DFT results

When Ca7SnN6 (space group Ibam, no. 72) is calculated with r2SCAN, the per-axis rms displacement of Ca atoms from equilibrium at 298 K is 0.092 Å, the per-axis rms displacement of Sn atoms from equilibrium at 298 K is 0.066 Å and the per-axis rms displacement of N atoms from equilibrium at 298 K is 0.095 Å. We ran r²SCAN+rVV10 on CsGaS2-mC16 (space group C2/c) and found that its per-axis rms displacement of Cs atoms from equilibrium at 298 K is 0.170 Å, its per-axis rms displacement of Ga atoms from equilibrium at 298 K is 0.130 Å and its per-axis rms displacement of S atoms from equilibrium at 298 K is 0.146 Å. We ran r²SCAN+U on Ba4FeRuO8 (space group Cmmm, no. 65) and found that its per-axis rms displacement of Ba atoms from equilibrium at 298 K is 0.079 Å, its per-axis rms displacement of Fe atoms from equilibrium at 298 K is 0.073 Å, its per-axis rms displacement of Ru atoms from equilibrium at 298 K is 0.059 Å and its per-axis rms displacement of O atoms from equilibrium at 298 K is 0.088 Å. When Sr6BiFe(BO3)6 (space group R-3, no. 148) is calculated with r²SCAN+U, the per-axis rms displacement of Sr atoms from equilibrium at 298 K is 0.088 Å, the per-axis rms displacement of Bi atoms from equilibrium at 298 K is 0.078 Å, the per-axis rms displacement of Fe atoms from equilibrium at 298 K is 0.072 Å, the per-axis rms displacement of B atoms from equilibrium at 298 K is 0.081 Å and the per-axis rms displacement of O atoms from equilibrium at 298 K is 0.099 Å. When caesium metaperiodate (space group Pnma, no. 62) is calculated with r2SCAN, the per-axis rms displacement of Cs atoms from equilibrium at 298 K is 0.178 Å, the per-axis rms displacement of I atoms from equilibrium at 298 K is 0.159 Å and the per-axis rms displacement of O atoms from equilibrium at 298 K is 0.230 Å. When Gd2Be2GeO7 (space group P-42_1m, no. 113) is calculated with r2SCAN, the per-axis rms displacement of Gd atoms from equilibrium at 298 K is 0.064 Å, the per-axis rms displacement of Be atoms from equilibrium at 298 K is 0.071 Å, the per-axis rms displacement of Ge atoms from equilibrium at 298 K is 0.057 Å and the per-axis rms displacement of O atoms from equilibrium at 298 K is 0.075 Å. We ran r2SCAN on indium orthotantalate (space group C2/m, no. 12) and found that its per-axis rms displacement of In atoms from equilibrium at 298 K is 0.075 Å, its per-axis rms displacement of Ta atoms from equilibrium at 298 K is 0.069 Å and its per-axis rms displacement of O atoms from equilibrium at 298 K is 0.095 Å. When Al4SnO7 (space group Pmn2_1, no. 31) is calculated with r2SCAN, the per-axis rms displacement of Al atoms from equilibrium at 298 K is 0.076 Å, the per-axis rms displacement of Sn atoms from equilibrium at 298 K is 0.089 Å and the per-axis rms displacement of O atoms from equilibrium at 298 K is 0.095 Å. When Y2GaSbO7 (space group Imma, no. 74) is calculated with r2SCAN, the per-axis rms displacement of Y atoms from equilibrium at 298 K is 0.079 Å, the per-axis rms displacement of Ga atoms from equilibrium at 298 K is 0.060 Å, the per-axis rms displacement of Sb atoms from equilibrium at 298 K is 0.049 Å and the per-axis rms displacement of O atoms from equilibrium at 298 K is 0.073 Å. We ran r2SCAN on sodium cadmium orthophosphate (space group Pnma, no. 62) and found that its per-axis rms displacement of Na atoms from equilibrium at 298 K is 0.117 Å, its per-axis rms displacement of Cd atoms from equilibrium at 298 K is 0.085 Å, its per-axis rms displacement of P atoms from equilibrium at 298 K is 0.075 Å and its per-axis rms displacement of O atoms from equilibrium at 298 K is 0.098 Å. We ran r2SCAN on GaTi4N3 (space group P6_3/mmc, no. 194) and found that its per-axis rms displacement of Ga atoms from equilibrium at 298 K is 0.081 Å, its per-axis rms displacement of Ti atoms from equilibrium at 298 K is 0.053 Å and its per-axis rms displacement of N atoms from equilibrium at 298 K is 0.057 Å. When NaAgPbBr4 (space group Imma, no. 74) is calculated with r²SCAN+rVV10, the per-axis rms displacement of Na atoms from equilibrium at 298 K is 0.212 Å, the per-axis rms displacement of Ag atoms from equilibrium at 298 K is 0.232 Å, the per-axis rms displacement of Pb atoms from equilibrium at 298 K is 0.202 Å and the per-axis rms displacement of Br atoms from equilibrium at 298 K is 0.201 Å. When ordered Mg0.25Cd0.5Zn0.25Te (space group I-4, no. 82) is calculated with r²SCAN+rVV10, the per-axis rms displacement of Mg atoms from equilibrium at 298 K is 0.138 Å, the per-axis rms displacement of Cd atoms from equilibrium at 298 K is 0.147 Å, the per-axis rms displacement of Zn atoms from equilibrium at 298 K is 0.137 Å and the per-axis rms displacement of Te atoms from equilibrium at 298 K is 0.124 Å. When strontium difluoride (space group P-62m, no. 189) is calculated with r2SCAN, the per-axis rms displacement of Sr atoms from equilibrium at 298 K is 0.087 Å and the per-axis rms displacement of F atoms from equilibrium at 298 K is 0.106 Å. We ran r²SCAN+U on K2Mn(SO4)2·2H2O (space group P-1, no. 2) and found that its per-axis rms displacement of K atoms from equilibrium at 298 K is 0.142 Å, its per-axis rms displacement of Mn atoms from equilibrium at 298 K is 0.109 Å, its per-axis rms displacement of H atoms from equilibrium at 298 K is 0.189 Å, its per-axis rms displacement of S atoms from equilibrium at 298 K is 0.104 Å and its per-axis rms displacement of O atoms from equilibrium at 298 K is 0.134 Å. When half-Heusler MgPtSb is calculated with r2SCAN, the per-axis rms displacement of Mg atoms from equilibrium at 298 K is 0.094 Å, the per-axis rms displacement of Pt atoms from equilibrium at 298 K is 0.085 Å and the per-axis rms displacement of Sb atoms from equilibrium at 298 K is 0.076 Å. We ran r2SCAN on Ca2OTe (space group P4/nmm, no. 129) and found that its per-axis rms displacement of Ca atoms from equilibrium at 298 K is 0.107 Å, its per-axis rms displacement of O atoms from equilibrium at 298 K is 0.095 Å and its per-axis rms displacement of Te atoms from equilibrium at 298 K is 0.102 Å. When Ta5Sb4 (space group I4/m, no. 87) is calculated with r2SCAN, the per-axis rms displacement of Ta atoms from equilibrium at 298 K is 0.064 Å and the per-axis rms displacement of Sb atoms from equilibrium at 298 K is 0.068 Å. We ran r²SCAN+rVV10 on P2S7 (space group P2_1/c, no. 14) and found that its per-axis rms displacement of P atoms from equilibrium at 298 K is 0.150 Å and its per-axis rms displacement of S atoms from equilibrium at 298 K is 0.174 Å. When D8m pentatungsten trisilicide is calculated with r2SCAN, the per-axis rms displacement of W atoms from equilibrium at 298 K is 0.054 Å and the per-axis rms displacement of Si atoms from equilibrium at 298 K is 0.064 Å. When CaCd2 (space group Imma, no. 74) is calculated with r2SCAN, the per-axis rms displacement of Ca atoms from equilibrium at 298 K is 0.124 Å and the per-axis rms displacement of Cd atoms from equilibrium at 298 K is 0.126 Å. When RaN2 (space group C2/c, no. 15) is calculated with r2SCAN, the per-axis rms displacement of Ra atoms from equilibrium at 298 K is 0.098 Å and the per-axis rms displacement of N atoms from equilibrium at 298 K is 0.111 Å. When KLi6IrO6 (space group R-3m, no. 166) is calculated with r2SCAN, the per-axis rms displacement of K atoms from equilibrium at 298 K is 0.122 Å, the per-axis rms displacement of Li atoms from equilibrium at 298 K is 0.099 Å, the per-axis rms displacement of Ir atoms from equilibrium at 298 K is 0.058 Å and the per-axis rms displacement of O atoms from equilibrium at 298 K is 0.080 Å. When Zn2InTaN4 (space group Pmn2_1, no. 31) is calculated with r2SCAN, the per-axis rms displacement of Zn atoms from equilibrium at 298 K is 0.079 Å, the per-axis rms displacement of In atoms from equilibrium at 298 K is 0.073 Å, the per-axis rms displacement of Ta atoms from equilibrium at 298 K is 0.059 Å and the per-axis rms displacement of N atoms from equilibrium at 298 K is 0.075 Å.